4H-SiC (P63mc) with Bi on 2.08% of the Si sites (1.0×10²¹ cm⁻³), periodic array of neutral dopants, site beside 4 C (quasi-cubic), at the undoped r2SCAN lattice, site symmetry 3m, no spin-orbit coupling | TASK on r²SCAN geometries (remark: not checked against measurements; another form is close in energy, and other methods may prefer it) | Bi character of the CBM: 6.0 % | conduction band edge spin splitting (minority minus majority): 0.011 eV